ordered Hf0.5Zr0.5O2 (space group Pc), yttrium–gallium defect pair (Y_{Zr}–Ga_{Hf}), polar orthorhombic phase, Hf and Zr in alternate (001) planes, charge 0 by r2SCAN (remark: such values missed their lab check, which had only other elements) -> initial-state shift in Zr 3d core-electron binding energy (ΔCEBE) from its perfect-crystal value, for a single atom 4.6 Å from the defect center -0.05 eV